| crystal | symmetry | functional | width of the hyperbolic range of photon energy [eV] | chroma C* | lightness L* | redness a* | yellowness b* | least plasma energy over polarisations [eV] |
|---|---|---|---|---|---|---|---|---|
| MnVS3 | R-3 | r2SCAN | 0.00 | 9 | 61 | -4 | -9 | 1.24 |
| Fe4Ni3 | No. 139 | r2SCAN | 0.00 | 2 | 82 | -1 | 2 | 6.14 |
| N2Sc3Si | No. 194 | r2SCAN | 0.00 | 4 | 74 | 0.00 | 4 | 1.61 |
| C6HfNb5 | No. 12 | r2SCAN | 0.00 | 10 | 68 | 7 | 7 | 5.56 |
| As5Fe12 | No. 155 | r2SCAN+rVV10 | 0.00 | 4 | 78 | 1 | 4 | 1.39 |
| CsAu3Te3 | Pm-3n | r2SCAN | 0.00 | 27.7 | 52 | 28 | 2 | 2.70 |
| C4NiSc3 | No. 71 | r2SCAN | 0.23 | 7 | 71 | 2 | 7 | 1.61 |
| Ni4Sr3Zn4 | No. 217 | r2SCAN | 0.00 | 7 | 78.3 | 0.00 | 7 | 3.20 |
| Fe7Mn6 | No. 166 | r2SCAN | 0.00 | 4 | 81 | 1 | 4 | 0.86 |
| Ta5W11 | Pm | r2SCAN | 0.00 | 4 | 79 | 2 | 3 | 6.46 |
| Hf4IrTl | No. 123 | r2SCAN | 0.00 | 2 | 78 | -2 | 0.0 | 2.03 |
| BNiTa | No. 63 | r2SCAN | 0.00 | 1 | 78 | 0.00 | 1 | 2.11 |
| TaNi2 | I4/mmm | r2SCAN | 0.00 | 6 | 77 | 1 | -6 | 3.83 |
| AlNZr3 | No. 63 | r2SCAN | 0.00 | 4 | 75 | -1 | 4 | 1.83 |
| Al4Fe5Ga | No. 123 | r2SCAN | 0.00 | 4 | 78 | -1 | 4 | 1.75 |
| Te5Ti | No. 63 | r2SCAN | 0.00 | 3 | 74 | 0.00 | 3 | 0.36 |